According to r2SCAN+rVV10, a tetragonal P4mm KNbO3(001) ferroelectric capacitor with Au(001) electrodes under short-circuit boundary conditions (16 cation planes thick, ending in NbO2 below and KO above, fcc Au strained to fit the film, abrupt single-domain model, polarized toward the top interface, reached by spontaneous reversal from the opposite polarity, at the interface that the polarization points toward) (remark: not checked against measurements) has an areal density of contacts between potassium in the film and gold in the electrode of 31.7 per nm², a d_min(K_film–Au_electrode) of 3.08 Å and an avg. contact length, film K to electrode Au of 3.81 Å.